Simulation summary

3C-SiC (F-43m) with Be on 1.56% of the Si sites (7.6×10²⁰ cm⁻³), periodic array of neutral dopants, at the undoped r2SCAN lattice, site symmetry 3m, no spin-orbit coupling; LAK on r2SCAN geometries (remark: not checked against measurements; another form is close in energy, and other methods may prefer it); E$_V$ − E$_F$ 0.048 eV; distance of the Fermi level below the bottom of the conduction band 2.165 eV
amorphous In-Ga-Zn oxide (In:Ga:Zn = 1:4:1), In atom (bonded to 6 O; 3.96 Å from the defect) at an O vacancy (charge 0; the missing O was bonded to 2 Ga; nearest metals Ga at 1.7 Å, Ga at 1.7 Å, Zn at 2.7 Å, Ga at 2.9 Å and Zn at 3.1 Å); r2SCAN meta-GGA (remark: not checked against measurements; a learned potential made the glass; with the core hole its sign may differ); initial-state In 1s binding energy relative to the average for indium in the defect-free film 0.26 eV; In 1s binding energy shift without final-state effects, relative to the same atom in the absence of the defect -0.04 eV
nucleophilic cleavage of the Ge–O bond in GeH$_3$-OH by aqueous F⁻, 3 added explicit waters, c(etchant) = 1 mol/L, along the associative path; ωB97M-V/C-PCM//B3LYP-D4 (remark: this method missed its lab check; the change with temperature is unreliable; rough, as its top isn't a saddle); base-10 logarithm of the per-bond Eyring rate in s⁻¹ at 80 °C and an etchant concentration of 1 mol L⁻¹ -2.5
3C-SiC in F-43m, no. 216, substitutional Mg impurity at the Si site, 3C polytype, charge 0, spin 1, about C3v symmetry, nucleus: Si with 4 C at 1.89 Å, 3.43 Å from the atom with the most spin, mean of 3 alike; PBEsol on HSE06 geometries (remark: the isotropic part lacks core polarization); A$_{iso}$(²⁹Si) 1.83 MHz; anisotropic ²⁹Si hyperfine constant b (A∥ = a + 2b) -0.10 MHz
(11-25)[1-100] STGB in hcp Zr; r2SCAN meta-GGA (remark: this method missed its lab check; may depend on the cell's size); grain boundary energy 0.684 J/m2; excess volume per unit area 0.10 angstrom
SiO2 on the polar faces of GaN, Ga atom (bonded to 3 N at 1.93 to 1.94 Å; 1.9 Å from the defect's centre; 3.4 Å into the GaN from the interface at the Ga face (0001) of GaN) at an N vacancy (charge +1; 3.9 Å into the GaN from the interface at the Ga face (0001) of GaN) in a stack; HSE06 ΔSCF (remark: atoms' shifts narrowly missed their lab check; one small model of the interface); defect-induced shift in the Ga 2p binding energy of the same atom 0.58 eV
Ni(tmeda)Cl2 adsorbed on Al/Ni-terminated NiAl(110) precovered with 3.0 CH3CH(CH2)CH3 per nm², 1.64 nm² cell, tmeda: tetramethylethylenediamine; optB88-vdW//rev-vdW-DF2 (remark: the same calculation in rev-vdW-DF2 missed its lab check on clean surfaces); adsorption energy E$_{ads}$ (negative = bound) -1.60 eV; change in adsorption energy relative to the clean surface (positive = weaker binding) 0.16 eV
amorphous Ga-Zn oxide (Ga:Zn = 5:1), Ga atom (neighbours O at 1.85, 1.85, 1.86 and 1.92 Å; nearest metal Ga at 2.81 Å; 1.89 Å from the defect) at an O vacancy (charge +2; the missing O was bonded to 3 Ga; nearest metals Ga at 1.9 Å, Ga at 2.6 Å, Ga at 2.8 Å, Ga at 3.0 Å and Ga at 3.0 Å); HSE06 on r2SCAN geometries (remark: such values missed their lab check; a learned potential made the glass; includes a lasting rearrangement of the glass); ⁷¹Ga QCC (C_Q) 24.2 MHz; η$_Q$ 0.70